With vdW-DF, we obtain for Y₄PNS₂ [P2/m] a density of states within about 0.2 eV of the Fermi energy of 0.316 states/eV per atom.